First-principles data

compound & case & method & remark & result \\
\hline
the reaction CHCHC(CHC)CHCH* + O* → CHCHC(CHC)CHC* + OH* on Co(0001) & - & harmonic transition-state theory on RPBE//rev-vdW-DF2 & - & common logarithm of the rate constant of the forward reaction in s⁻¹ per site, at 200 °C and unit coverages 0.6; common logarithm of the rate constant of the forward reaction in s⁻¹ per site, at 300 °C and unit coverages 2.9; common logarithm of the rate constant of the forward reaction in s⁻¹ per site, at 400 °C and unit coverages 4.4; log10 of the reverse rate coefficient in s⁻¹ per surface site at 300 °C, for unit coverages of the reacting species 5.1 \\
conversion of Ta(NH)F$_4$* to Ta(HF)NF$_3$* on N-terminated ε-TaN(10$\bar{1}$1) & - & harmonic transition-state theory on RPBE//rev-vdW-DF2 & - & 200 °C forward rate constant, log10(k/s⁻¹) -0.5; 300 °C forward rate constant, log10(k/s⁻¹) 2.0; 400 °C forward rate constant, log10(k/s⁻¹) 3.8; log10 of the reverse rate constant in s⁻¹ at 300 °C 7.6 \\
the reaction CH2NH* → CHNH* + H* on Co/Si-terminated CoSi2(110) & - & harmonic transition-state theory on RPBE//rev-vdW-DF2 & - & 200 °C forward rate constant, log10(k/s⁻¹) 6.2; 300 °C forward rate constant, log10(k/s⁻¹) 7.4; 400 °C forward rate constant, log10(k/s⁻¹) 8.2; log10 of the reverse rate coefficient in s⁻¹ per surface site at 300 °C, for unit coverages of the reacting species 9.1; log10 of the probability of reaction per surface impingement from the gas at 300 °C 0.0 \\
the reaction NCCN* → 2 CN* on Rh(211) & - & harmonic transition-state theory on optB88-vdW//rev-vdW-DF2 & the same calculation in rev-vdW-DF2 missed its lab check on barriers & 200 °C forward rate constant, log10(k/s⁻¹) 10.4; 300 °C forward rate constant, log10(k/s⁻¹) 10.8; 400 °C forward rate constant, log10(k/s⁻¹) 11.1; log10 of the reverse rate coefficient in s⁻¹ per surface site at 300 °C, for unit coverages of the reacting species -5.1 \\
reaction Ru(Me-amd)2* → Ru(CH3NC(CH2)NCH3)(Me-amd)* + H* on Ru(10-11) & Me-amd: N,N'-dimethylacetamidinate & harmonic transition-state theory on RPBE//rev-vdW-DF2 & - & 200 °C forward rate constant, log10(k/s⁻¹) 10.4; 300 °C forward rate constant, log10(k/s⁻¹) 10.8; 400 °C forward rate constant, log10(k/s⁻¹) 11.1; log10 of the reverse rate coefficient in s⁻¹ per surface site at 300 °C, for unit coverages of the reacting species 6.9 \\
surface decomposition of CH$_3$C* to CH$_2$C* + H* on the Si termination of Mo$_5$Si$_3$(110) & - & harmonic transition-state theory on optB88-vdW//rev-vdW-DF2 & the same calculation in rev-vdW-DF2 missed its lab check on barriers & 200 °C forward rate constant, log10(k/s⁻¹) 6.7; 300 °C forward rate constant, log10(k/s⁻¹) 7.7; 400 °C forward rate constant, log10(k/s⁻¹) 8.4; log10 of the reverse rate coefficient in s⁻¹ per surface site at 300 °C, for unit coverages of the reacting species 8.0 \\
loss of one H atom from adsorbed CH$_3$CH$_2$I to the Cu(111) surface, leaving CH$_3$CHI* and H* & - & harmonic transition-state theory on RPBE//rev-vdW-DF2 & the reactant is unbound in this method, so this means little & 200 °C forward rate constant, log10(k/s⁻¹) -5.0; 300 °C forward rate constant, log10(k/s⁻¹) -2.0; 400 °C forward rate constant, log10(k/s⁻¹) 0.2 \\
surface decomposition of CHOH* to COH* + H* on the Si termination of NiSi$_2$(111) & - & harmonic transition-state theory on RPBE//rev-vdW-DF2 & - & 200 °C forward rate constant, log10(k/s⁻¹) -1.5; 300 °C forward rate constant, log10(k/s⁻¹) 1.0; 400 °C forward rate constant, log10(k/s⁻¹) 2.8; log10 of the reverse rate coefficient in s⁻¹ per surface site at 300 °C, for unit coverages of the reacting species 5.6 \\
the reaction MoN(CO)3* → MoN(CO)2* + CO* on Mo/N-terminated β-Mo2N(001) & - & harmonic transition-state theory on rev-vdW-DF2 & this method missed its lab check on barriers; no saddle, and the path may rise further & 200 °C forward rate constant, log10(k/s⁻¹) 8.6; 300 °C forward rate constant, log10(k/s⁻¹) 9.3; 400 °C forward rate constant, log10(k/s⁻¹) 9.8; log10 of the reverse rate coefficient in s⁻¹ per surface site at 300 °C, for unit coverages of the reacting species 6.1 \\
reaction AlH(Cp)* → Al(Cp)* + H* on Al/Ir-terminated IrAl(110) & - & harmonic transition-state theory on RPBE//rev-vdW-DF2 & DFT didn't follow the whole path & 200 °C forward rate constant, log10(k/s⁻¹) 5.9; 300 °C forward rate constant, log10(k/s⁻¹) 7.1; 400 °C forward rate constant, log10(k/s⁻¹) 8.0; log10 of the reverse rate coefficient in s⁻¹ per surface site at 300 °C, for unit coverages of the reacting species -4.4 \\
loss of one H atom from adsorbed CH$_2$C to the Ir(111) surface, leaving CHC* and H*, at an oxygen precoverage of 7.8 atoms per nm² & supercell area of 1.03 nm² & harmonic transition-state theory on RPBE//rev-vdW-DF2 & - & 200 °C forward rate constant, log10(k/s⁻¹) -5.9; 300 °C forward rate constant, log10(k/s⁻¹) -2.5; 400 °C forward rate constant, log10(k/s⁻¹) -0.1; log10 of the reverse rate coefficient in s⁻¹ per surface site at 300 °C, for unit coverages of the reacting species 7.8 \\
Al(CH$_3$)$_3$Cl(a) + MoO$_2$Cl(a) → Al(CH$_3$)$_2$Cl(a) + MoO$_2$(CH$_3$)Cl(a) on a Mo(111) surface & - & harmonic transition-state theory on RPBE//rev-vdW-DF2 & close to its periodic image, so may depend on the cell's size; the barrier may be far too high, as the path may not begin at the reactant's lowest pose; only an estimate, as no saddle converged; further bonds break past the saddle & common logarithm of the rate constant of the forward reaction in s⁻¹ per site, at 200 °C and unit coverages 1.6; common logarithm of the rate constant of the forward reaction in s⁻¹ per site, at 300 °C and unit coverages 3.6; common logarithm of the rate constant of the forward reaction in s⁻¹ per site, at 400 °C and unit coverages 5.0; log10 of the reverse rate coefficient in s⁻¹ per surface site at 300 °C, for unit coverages of the reacting species -4.2 \\
reaction NiCl2* + Si* → NiCl* + SiCl* on Ni/Si-terminated NiSi(111) & - & harmonic transition-state theory on r2SCAN+rVV10//rev-vdW-DF2 & the same calculation in rev-vdW-DF2 missed its lab check on barriers & common logarithm of the rate constant of the forward reaction in s⁻¹ per site, at 200 °C and unit coverages 5.6; common logarithm of the rate constant of the forward reaction in s⁻¹ per site, at 300 °C and unit coverages 6.9; common logarithm of the rate constant of the forward reaction in s⁻¹ per site, at 400 °C and unit coverages 7.8; log10 of the reverse rate coefficient in s⁻¹ per surface site at 300 °C, for unit coverages of the reacting species 3.8 \\
formation of surface-bound Mo(N(CH$_3$)$_2$)2 and N(CH$_3$)$_2$ fragments from adsorbed Mo(N(CH$_3$)$_2$)3 on the (110) face of Mo$_3$Si terminated by Si atoms & - & harmonic transition-state theory on optB88-vdW//rev-vdW-DF2 & the same calculation in rev-vdW-DF2 missed its lab check on barriers & 200 °C forward rate constant, log10(k/s⁻¹) 8.0; 300 °C forward rate constant, log10(k/s⁻¹) 9.0; 400 °C forward rate constant, log10(k/s⁻¹) 9.6; log10 of the reverse rate coefficient in s⁻¹ per surface site at 300 °C, for unit coverages of the reacting species 6.0 \\
the reaction Ni(dmap)2* → Ni(dmap)* + dmap* on Ni(111) & dmap: 1-dimethylamino-2-propoxide & harmonic transition-state theory on rev-vdW-DF2 & this method missed its lab check on barriers; DFT didn't follow the whole path & 200 °C forward rate constant, log10(k/s⁻¹) 4.1; 300 °C forward rate constant, log10(k/s⁻¹) 5.7; 400 °C forward rate constant, log10(k/s⁻¹) 6.8; log10 of the reverse rate coefficient in s⁻¹ per surface site at 300 °C, for unit coverages of the reacting species 1.9; log10 of the probability of reaction per surface impingement from the gas at 300 °C 0.0 \\
reaction Ni(EtCp)* + H* → Ni* + EtCpH* on Al/Ni-terminated NiAl(110) & EtCpH: 1-ethylcyclopentadiene & harmonic transition-state theory on optB88-vdW//rev-vdW-DF2 & the same calculation in rev-vdW-DF2 missed its lab check on barriers; only an estimate, as no saddle converged & common logarithm of the rate constant of the forward reaction in s⁻¹ per site, at 200 °C and unit coverages -9.9; common logarithm of the rate constant of the forward reaction in s⁻¹ per site, at 300 °C and unit coverages -6.0; common logarithm of the rate constant of the forward reaction in s⁻¹ per site, at 400 °C and unit coverages -3.3; log10 of the reverse rate coefficient in s⁻¹ per surface site at 300 °C, for unit coverages of the reacting species 8.6 \\